Computed values

At the PBEsol+DMFT level, WPd3 (Pmmn) shows a computed band gap of 0.00 eV.

At the LAK level, the (11-20) surface of Pb2SnS2Te (P-3m1) (6.4 Å film) shows a computed band gap of 0.00 eV.

According to r²SCAN, Mg2Cd3AgCu2 (C222) has a computed band gap of 0.00 eV.

According to r²SCAN, the (11-20) V2AlN surface (R-3m) (4.3 Å thick) has a computed band gap of 0.00 eV.

At the HSE06 level, the (100) CsLiMgS2 surface (I-4m2) (4.2 Å thick) shows a computed band gap of 3.80 eV.

At the WC level, the (10-10) Ca2Cu3Zn surface (P6_3/mmc) (9.2 Å thick) shows a computed band gap of 0.00 eV.

At the HSE06 level, the (10-11) surface of RbBS2 (R-3c) (11.2 Å film) shows a computed band gap of 3.52 eV.

At the mTASK level, the (100) NaAlSe2 surface (I4/mcm) (15.1 Å thick) shows a computed band gap of 5.15 eV.